Computed values

| compound | symmetry | case | method | remark | result |
|---|---|---|---|---|---|
| 4H-SiC | P63mc | C–B complex (CSi–BSi), 4H polytype, charge 0, spin 1/2, on the quasi-cubic site of Si and the quasi-cubic site of Si, about C1 symmetry, nucleus: C with 4 C at 1.57 to 1.67 Å, part of the defect, 1.57 Å from the atom with the most spin | PBEsol on HSE06 geometries | - | ¹³C isotropic hyperfine parameter a_iso -17.1 MHz; b(¹³C) (where A∥ = a + 2b) 0.85 MHz; Voronoi spin population of the atom 0.001 electrons |
| OsAl | Pm-3m | He_i diffusion, at 1 bar He, assuming a dilute solution and no compound formation | PBEsol + harmonic transition-state theory on rescaled r2SCAN geometries and vibrations | not checked against measurements | common logarithm of the permeability coefficient in atoms per metre per second at 100 °C -57.0; common logarithm of the permeability coefficient in atoms per metre per second at 400 °C -24.2; common logarithm of the permeability coefficient in atoms per metre per second at 800 °C -9.0 |
| the reaction SiH4* + Cl* → SiH3* + HCl* on Si-terminated CoSi2(111) precovered with 9.9 Cl per nm² | - | 1.12 nm² cell | optB88-vdW//rev-vdW-DF2 | not checked against measurements; the surface itself rearranges; the layer rearranges into a lower form than its reference; an adsorbed state may be short-lived; the layer has a lower arrangement that the search missed; may include a further rebuilding of the surface | ΔrE for separately adsorbed species 0.89 eV |
| gas-phase ion-pair formation e⁻ + Ge(allyl)Me3 → GeMe3⁺ + allyl⁻ + e⁻ | - | - | CCSD(T)//ωB97X-D3(BJ) | not checked against measurements | 0 K thermochemical threshold energy 8.73 eV |
| amorphous In-Ga-Zn oxide (In:Ga:Zn = 5:1:3) | - | O atom (bonded to 3 In and 1 Zn; 3.83 Å from the defect) at interstitial H (charge +1; as a hydroxyl; nearest metals Zn at 2.4 Å, Zn at 2.5 Å, Zn at 2.5 Å, In at 2.6 Å and In at 2.7 Å) | LAK on r2SCAN geometries | such values missed their lab check; a learned potential made the glass; the structure isn't a minimum in HSE06; includes a lasting rearrangement of the glass | ¹⁷O quadrupolar coupling constant C_Q 1.07 MHz |
| amorphous 3:2:1 indium-gallium-zinc oxide | - | Ga atom (bonded to 4 O; to 5 O without the defect; 2.04 Å from the defect) at an O vacancy (charge +2; the missing O was bonded to 2 In, 1 Ga and 1 Zn; nearest metals Ga at 2.0 Å, In at 2.1 Å, Zn at 2.2 Å, In at 2.2 Å and In at 3.4 Å) | LAK on r2SCAN geometries | such values missed their lab check; a learned potential made the glass; the sign means little, as η is near 1 | ⁷¹Ga quadrupolar coupling constant C_Q -24.7 MHz |
| monoclinic HfO2 | - | In–F complex (InHf–FO), charge +1, spin 1/2, on the O site with 3 Hf at a mean 2.08 Å, about C1 symmetry, nucleus: Hf with 7 O at 2.04 to 2.20 Å, 2.14 Å from the atom with the most spin | PBEsol on HSE06 geometries | - | Voronoi spin population of the atom -0.011 electrons |
| wurtzite ZnO | P63mc | Os on Zn's site, net spin 2 μB at charge +2 and 3 μB at charge +1, in a metastable form at charge +2 | HSE06 | the spin is unsure | ε(1+/2+) − Ev 2.10 eV; Ec − ε(1+/2+) 0.45 eV |
| SiHF adsorbed on Pt(111) | - | - | rev-vdW-DF2 | this method missed its lab check | formation energy (gas-phase references: HF, SiH4, H2) -3.11 eV |
| V-doped Si3Ge (P-4m2, 6.25% of Ge sites substituted, 7.5×10²⁰ cm⁻³) | - | ordered alloy, neutral dopants in a periodic supercell, undoped r2SCAN lattice parameters, without SOC | HSE06 on r2SCAN geometries | not checked against measurements | total magnetization per dopant atom 1 μ_B; V magnetic moment 1.49 μ_B; magnetic moment on the neighbours of V -0.20 μ_B |
| hydrogenated amorphous SiC with 42 atomic percent hydrogen (simulated as Si40C44H60) | - | reaction Si-C + HBr → Si-Br + H-C of one molecule with one Si-C bond, site: 1.88 Å Si–C bond (typical), attacked Si CN 4 (C), leaving C with 2 H and 2 Si neighbours at 107°, 108° and 111° to the bond, transition state | r2SCAN+rVV10 | the glass is a bond-switching model; a higher saddle may lie on the way | net Bader charge of the silicon atom under attack 2.54 e; net Bader charge on the departing C -0.68 e; atoms-in-molecules (AIM) net charge of the molecule's bromine -0.59 e; net Bader charge on the transferring H -0.14 e |
| SiH3CH3 adsorbed on Si-terminated Mo3Si(110) precovered with 17.7 Si per nm² | - | 1.35 nm² cell | optB88-vdW//rev-vdW-DF2 | the same calculation in rev-vdW-DF2 missed its lab check on clean surfaces; the search may have missed a lower arrangement of the layer | adsorption energy, with more negative values meaning stronger binding -0.50 eV |